When a PtPdSi2(100) slab [Pmn2_1] (thickness t = 7.1 Å) is calculated with DFT-PBE, the D(E) averaged from about 0.2 eV below to about 0.2 eV above EF is 0.385 states/eV per atom.

We ran DFT-PBEsol on the (100) surface of CdBe4Se5 [I-4m2] (5.6 Å film) and found that its electron affinity χ is 4.35 eV.

We ran PBE+D3(BJ) on a sheet of BiAsSeTe2 [R3m] (1 layer) and found that its cleavage energy is 0.47 J m-2.

We ran DFT-PBEsol on an Al_{Fe} center in B2 FeCo [Pm-3m] (1 of 16 replaced) and found that its energy of substitution is -1.22 eV.